Simulation summary

Compound; Space group; Method; Electron-phonon coupling λ
Ca3Cu3Ga8; Immm; linear response in r2SCAN; 0.32
CoNb₄Si; #124; linear response in r2SCAN; 0.73
Hf2CS MAX phase; P63/mmc; linear response in r2SCAN; 0.16
YO; R-3m; linear response in r2SCAN; 0.17